Simulation summary

- B2 MnAu [Pm-3m, #221], +1.5% biaxial strain in the (111) plane: WC D(E) averaged from about 0.4 eV below to about 0.4 eV above EF 0.591 states/eV per atom, largest on-site spin moment 3.959 Bohr magnetons [measured: unstrained MnAu (phase not stated): ordered moment = 4.6 μB (for Mn, neutron diffraction)]
- orthorhombic Sr₂Mn₂O₅ [Pbam, #55], +0.75% biaxial strain in the (010) plane: MACE-MPA-0 (machine-learned potential) (remark: not the ground state) strain energy per atom 0.657 meV atom⁻¹, mean in-plane normal stress in the tension-positive convention 1.054 GPa